MgCuGe (space group P4/nmm)
functional: PBE
mean atomic volume: 16.8 Å^3/atom

Pd(111) surface under +1.5% strain at 180 °C
functional: VASP (RPBE)
d-band center: -1.49 eV
minimum energy change for swapping with a second-layer atom: 0.00 eV
ν(M–CO) of atop CO: 445 1/cm
T_desorption: 512 K